Calculated properties

Calculations on an oxygen vacancy adjacent to an indium vacancy in bixbyite In2O3 (charge 0, spin 1/2, on the In site with 6 O at a mean 2.19 Å, about C1 symmetry, nucleus: In with 6 O at 2.13 to 2.24 Å, 4.74 Å from the atom with the most spin) with r²SCAN on HSE06 geometries (remark: this charge is never the stable one; the isotropic part lacks core polarization) yield a Fermi contact hyperfine parameter a of ¹¹⁵In of -40.3 MHz and a ¹¹⁵In anisotropic HF coupling A_aniso (A∥ = A_iso + 2A_aniso) of 2.24 MHz.